First-principles data

Q: What does HSE06 give for PbLu2F8 (space group Cm)?
A: The net spin moment is 0.00 Bohr magnetons per atom.

Q: What does r2SCAN give for Ti4FeP (space group I422)?
A: The net spin moment is 0.00 Bohr magnetons per atom.

Task: estimate the PBE result for PrRe2Si2 (space group Imma) (remark: 4f moments left out).
Answer: net spin moment 0.00 Bohr magnetons per atom

Q: What does r2SCAN give for LuCu3O4 (space group Pm-3n)?
A: The net spin moment is 0.00 Bohr magnetons per atom.

Task: estimate the HSE06 result for CsLiTeO4 (space group I-4).
Answer: net spin moment 0.00 Bohr magnetons per atom

Q: What does r2SCAN+rVV10 give for Rb2MgBr2Cl2 (space group I4/mmm)?
A: The net spin moment is 0.00 Bohr magnetons per atom.

Task: estimate the PBE result for NdPtSn (space group P-62m) (remark: 4f moments left out).
Answer: net spin moment 0.00 Bohr magnetons per atom

Q: What does r2SCAN+U give for K3Mn2Sb3O12 (space group P1)?
A: The net spin moment is 0.00 Bohr magnetons per atom.